## La3Mn2Sb3O14 (R-3m)
r2SCAN+U results
net spin moment: 0.00 Bohr magnetons per atom

## Cs6Au2Br3Cl (C2/m)
r2SCAN+rVV10 shifted to the HSE06 gap results
photon energy hν at the 1 per micron onset of direct absorption: 3.96 eV
theoretical onset–gap separation (E_onset − E_gap): 0.19 eV
photon energy hν at the 10 per micron onset of direct absorption: 4.02 eV
coefficient of direct absorption for 589 nm light: 0.00 per μm
maximum theoretical PV efficiency for a 0.5-micrometer-thick absorber (direct absorption only): 0.0 %